DFT results

1. LiSrHg2F8 [P-1]: HSE06 theoretical band gap 0.00 eV